Calculated properties

compound; space group; method; remark; energy of formation [eV/atom]
CaCu2GeS4; I-42m, tetragonal; PET-OMAD-S (machine-learned potential); -; -0.78
Mo2Sn3Sb; Fmm2; DFT-HSE06; -; -0.01
Y3Ag4InS8; C2/m; MACE-MPA-0 (machine-learned potential); -; -1.06
GaAgP2S6; C2, monoclinic; DFT (LDA); -; -0.41
InAlAsBi; P2221, orthorhombic; DFT-PBEsol; -; -0.06
Rh2RuTa; P4/mmm, tetragonal; DFT-r2SCAN; -; -0.50
Ba2Sr2AsSe2I; P2/m; DFT-r2SCAN; -; -2.01
RhLaF6; R-3, rhombohedral; DFT-PBEsol; -; -2.77
HgRh2Ca2; Immm, orthorhombic; r2SCAN+SOC; -; -0.48
HgNa2SiSeTe3; Cm, monoclinic; DFT-HSE06; -; -0.57
BiGaSr2O6; C2/m, monoclinic; MACE-MPA-0 (machine-learned potential); -; -2.11
Ba4NaCuO6; C2/m; DFT-PBEsol; -; -2.12
CsLiGeF6; P312; DFT (LDA); doubtful: it includes the strain energy of another functional's geometry; -2.95
HfBa2S2Se2; I4/mmm, tetragonal; DFT-r2SCAN; -; -2.22
Mg4CdSTe4; Imm2, orthorhombic; MACE-MPA-0 (machine-learned potential); -; -0.88
Ruddlesden-Popper Cd2Rb3Cl7; -; DFT-PBEsol; -; -1.60
Cd3Ga3Bi3SeS2; Cm; r2SCAN+rVV10+SOC; -; -0.36
Ga2Ge2O7; Fd-3m, cubic; DFT (LDA); -; -1.87
Pd2AuAgSr2Si4; C222, orthorhombic; DFT (LDA); doubtful: it includes the strain energy of another functional's geometry; -0.65
CaGeS2; Pm, monoclinic; SCAN+rVV10; -; -1.40
Ni3CoFe6; Amm2, orthorhombic; DFT (LDA); doubtful: it includes the strain energy of another functional's geometry; 0.03
Sc4In2CN; P-3m1; mBEEF; -; -0.97
Al6TaNb; C2/m, monoclinic; vdW-DF-cx; doubtful: it includes the strain energy of another functional's geometry; -0.36
Cd3MgO4; I4/mmm, tetragonal; DFT-HSE06; doubtful: it includes the strain energy of another functional's geometry; -1.43
Mg4NiTl; I422; DFT-PBEsol; -; -0.03
Ag2CaGeSi; I4mm, tetragonal; MACE-MPA-0 (machine-learned potential); -; -0.30
MgAu2Sn; P4/mmm; DFT-r2SCAN; -; -0.27
K2CdGeS4; C2; r2SCAN+D3(BJ); -; -1.08
CuPt-ordered In2AsSb; R3m, rhombohedral; DFT (LDA); -; -0.12
MnHgBeTe3; Imm2, orthorhombic; GAM; not the ground state; -0.01
AlLuBr2Cl4; P1, triclinic; DFT (LDA); doubtful: it includes the strain energy of another functional's geometry; -1.97
Al2Ba2O5; I-42m, tetragonal; PBEsol+D3(BJ); doubtful: it includes the strain energy of another functional's geometry; -2.98